Simulation summary

Calculations on gaseous NbF2Cl2 (name: dichlorodifluoroniobium) with binary-encounter-Bethe (BEB) theory on G0W0 levels//ωB97X-D3(BJ) (remark: not checked against measurements) yield a total electron ionization cross section at 10 eV of 0.106 Å², a total electron ionization cross section at 12 eV of 0.247 Å², a total electron ionization cross section at 15 eV of 1.42 Å², a total electron ionization cross section at 20 eV of 4.31 Å², a total electron ionization cross section at 30 eV of 8.48 Å² and a total electron ionization cross section at 50 eV of 12.0 Å².
With binary-encounter-Bethe (BEB) theory on G0W0 levels//ωB97X-D3(BJ), we obtain for gaseous Zr(OMe)4(NH3) (name: amminetetramethoxozirconium) (remark: not checked against measurements) a total electron ionization cross section at 10 eV of 0.136 Å², a total electron ionization cross section at 12 eV of 1.50 Å², a total electron ionization cross section at 15 eV of 4.02 Å², a total electron ionization cross section at 20 eV of 10.0 Å², a total electron ionization cross section at 30 eV of 18.7 Å² and a total electron ionization cross section at 50 eV of 26.4 Å².
With binary-encounter-Bethe (BEB) theory on G0W0 levels//ωB97X-D3(BJ), we obtain for gaseous Ir(OMe)3 (name: trimethoxoiridium) (remark: not checked against measurements) a total electron ionization cross section at 10 eV of 0.760 Å², a total electron ionization cross section at 12 eV of 1.79 Å², a total electron ionization cross section at 15 eV of 3.96 Å², a total electron ionization cross section at 20 eV of 8.42 Å², a total electron ionization cross section at 30 eV of 14.9 Å² and a total electron ionization cross section at 50 eV of 20.5 Å².
With binary-encounter-Bethe (BEB) theory on G0W0 levels//ωB97X-D3(BJ), we obtain for gaseous TeMe(NCO) (name: (isocyanato)(methyl)tellurium) (remark: not checked against measurements) a total electron ionization cross section at 10 eV of 0.492 Å², a total electron ionization cross section at 12 eV of 1.17 Å², a total electron ionization cross section at 15 eV of 2.52 Å², a total electron ionization cross section at 20 eV of 5.28 Å², a total electron ionization cross section at 30 eV of 9.21 Å² and a total electron ionization cross section at 50 eV of 12.3 Å².
Calculations on gaseous Sn(OtBu)3 (name: tris(tert-butoxo)tin) with binary-encounter-Bethe (BEB) theory on G0W0 levels//ωB97X-D3(BJ) (remark: not checked against measurements) yield a total electron ionization cross section at 10 eV of 0.213 Å², a total electron ionization cross section at 12 eV of 1.35 Å², a total electron ionization cross section at 15 eV of 5.57 Å², a total electron ionization cross section at 20 eV of 15.7 Å², a total electron ionization cross section at 30 eV of 30.3 Å² and a total electron ionization cross section at 50 eV of 42.2 Å².
With binary-encounter-Bethe (BEB) theory on G0W0 levels//ωB97X-D3(BJ), we obtain for gaseous AuCl(PMe3) (name: chloro(trimethylphosphine)gold) (remark: not checked against measurements) a total electron ionization cross section at 10 eV of 0.298 Å², a total electron ionization cross section at 12 eV of 1.67 Å², a total electron ionization cross section at 15 eV of 4.45 Å², a total electron ionization cross section at 20 eV of 9.77 Å², a total electron ionization cross section at 30 eV of 17.1 Å² and a total electron ionization cross section at 50 eV of 22.7 Å².
Calculations on gaseous Si(OH)2(OEt) (name: ethoxodihydroxosilicon) with binary-encounter-Bethe (BEB) theory on G0W0 levels//ωB97X-D3(BJ) (remark: not checked against measurements) yield a total electron ionization cross section at 10 eV of 0.186 Å², a total electron ionization cross section at 12 eV of 0.455 Å², a total electron ionization cross section at 15 eV of 1.62 Å², a total electron ionization cross section at 20 eV of 4.53 Å², a total electron ionization cross section at 30 eV of 9.09 Å² and a total electron ionization cross section at 50 eV of 13.2 Å².
With binary-encounter-Bethe (BEB) theory on G0W0 levels//ωB97X-D3(BJ), we obtain for gaseous SiMe3(NC4H8) (name: trimethyl(pyrrolidino)silane) (remark: not checked against measurements) a total electron ionization cross section at 10 eV of 0.295 Å², a total electron ionization cross section at 12 eV of 0.961 Å², a total electron ionization cross section at 15 eV of 3.69 Å², a total electron ionization cross section at 20 eV of 9.86 Å², a total electron ionization cross section at 30 eV of 18.7 Å² and a total electron ionization cross section at 50 eV of 25.5 Å².
Calculations on gaseous BH2(NMe2) (name: (dimethylamino)borane) with binary-encounter-Bethe (BEB) theory on G0W0 levels//ωB97X-D3(BJ) (remark: not checked against measurements) yield a total electron ionization cross section at 10 eV of 0.00877 Å², a total electron ionization cross section at 12 eV of 0.270 Å², a total electron ionization cross section at 15 eV of 1.17 Å², a total electron ionization cross section at 20 eV of 3.60 Å², a total electron ionization cross section at 30 eV of 7.26 Å² and a total electron ionization cross section at 50 eV of 10.2 Å².
Calculations on gaseous PCl2(NEtMe) (name: dichloro(ethylmethylamino)phosphine) with binary-encounter-Bethe (BEB) theory on Hartree-Fock orbitals with an ωB97M-V threshold (remark: not checked against measurements) yield a total electron ionization cross section at 10 eV of 0.101 Å².
Calculations on gaseous GeMe3(SiH3) (name: trimethyl(silyl)germane) with binary-encounter-Bethe (BEB) theory on G0W0 levels//ωB97X-D3(BJ) (remark: not checked against measurements) yield a total electron ionization cross section at 10 eV of 0.0594 Å², a total electron ionization cross section at 12 eV of 0.799 Å², a total electron ionization cross section at 15 eV of 2.97 Å², a total electron ionization cross section at 20 eV of 7.64 Å², a total electron ionization cross section at 30 eV of 13.8 Å² and a total electron ionization cross section at 50 eV of 17.9 Å².
With binary-encounter-Bethe (BEB) theory on G0W0 levels//ωB97X-D3(BJ), we obtain for gaseous MoCl2(OMe) (name: dichloro(methoxo)molybdenum) (remark: not checked against measurements) a total electron ionization cross section at 10 eV of 0.187 Å², a total electron ionization cross section at 12 eV of 0.662 Å², a total electron ionization cross section at 15 eV of 2.87 Å², a total electron ionization cross section at 20 eV of 6.72 Å², a total electron ionization cross section at 30 eV of 11.9 Å² and a total electron ionization cross section at 50 eV of 16.0 Å².
Calculations on gaseous ZrPhCl3 (name: trichloro(phenyl)zirconium) with binary-encounter-Bethe (BEB) theory on G0W0 levels//ωB97X-D3(BJ) (remark: not checked against measurements) yield a total electron ionization cross section at 10 eV of 0.123 Å², a total electron ionization cross section at 12 eV of 0.968 Å², a total electron ionization cross section at 15 eV of 4.58 Å², a total electron ionization cross section at 20 eV of 11.2 Å², a total electron ionization cross section at 30 eV of 20.2 Å² and a total electron ionization cross section at 50 eV of 27.1 Å².
With binary-encounter-Bethe (BEB) theory on G0W0 levels//ωB97X-D3(BJ), we obtain for gaseous GaMe2(NC4H8) (name: dimethyl(pyrrolidino)gallium) (remark: not checked against measurements) a total electron ionization cross section at 10 eV of 0.361 Å², a total electron ionization cross section at 12 eV of 1.13 Å², a total electron ionization cross section at 15 eV of 3.62 Å², a total electron ionization cross section at 20 eV of 8.84 Å², a total electron ionization cross section at 30 eV of 16.3 Å² and a total electron ionization cross section at 50 eV of 22.2 Å².
Calculations on gaseous Rh(hfac)(CO)2 (name: dicarbonyl(hexafluoroacetylacetonato)rhodium) with binary-encounter-Bethe (BEB) theory on G0W0 levels//ωB97X-D3(BJ) (remark: not checked against measurements) yield a total electron ionization cross section at 10 eV of 0.142 Å², a total electron ionization cross section at 12 eV of 0.940 Å², a total electron ionization cross section at 15 eV of 2.48 Å², a total electron ionization cross section at 20 eV of 6.74 Å², a total electron ionization cross section at 30 eV of 15.6 Å² and a total electron ionization cross section at 50 eV of 24.7 Å².
With binary-encounter-Bethe (BEB) theory on G0W0 levels//ωB97X-D3(BJ), we obtain for gaseous SnMe3(NH2) (name: amidotrimethyltin) (remark: not checked against measurements) a total electron ionization cross section at 10 eV of 0.124 Å², a total electron ionization cross section at 12 eV of 0.874 Å², a total electron ionization cross section at 15 eV of 2.67 Å², a total electron ionization cross section at 20 eV of 6.76 Å², a total electron ionization cross section at 30 eV of 12.3 Å² and a total electron ionization cross section at 50 eV of 16.3 Å².